Calculated properties

At the ωB97M-V/SMD//B3LYP-D4 level, the aqueous cleavage of the Sn-O bond of Sn(OH)3-OGa(OH)2(H2O) (a cluster model of an oxide of In, Ga, Zn or Sn, such as IGZO or ITO) by water (hydrolysis in pure H₂O, 3 explicit waters in addition to the reactants) (remark: this method missed its lab check; the change with temperature is unreliable; the metal has fewer neighbors than in many solids, so may react far more easily than its film; the metal may hold too few waters; ωB97M-V's barriers on metals are below measured ones; forms with a further bridge, which can be much lower, were left out) shows a ΔG‡ at 80 °C (maximum rise in G from the reactants or any prior minimum) of 46.6 kJ/mol, a lg(k/s⁻¹) per bond from Eyring theory in pure H2O at 80 °C of 6.0, a ΔG‡ at 160 °C (maximum rise in G from the reactants or any prior minimum) of 48.1 kJ/mol and a lg(k/s⁻¹) per bond from Eyring theory in pure H2O at 160 °C of 7.2.